DFT-HSE06 gives B4AsP3 (space group P-43m) a volume of 12 Å³/atom.